Simulation summary

Ge (space group Fd-3m), interstitial Pd at the Lomer edge dislocation, Burgers vector 1/2⟨110⟩, line along ⟨110⟩, glide plane (001), core structure: 5/7 ring, one defect per 16.1 Å of line | DFT-r2SCAN (remark: the crystal between the cell's cores is strongly sheared) | distance from Pd to its nearest atom (at the core, charge 0) 2.46 Å | Löwdin charge of Pd (at the core, charge 0) 0.35 e | distance of its best site from the core's centre (charge 0) 2.5 Å | excess Voronoi volume of its best site in the clean core (charge 0) 13.9 %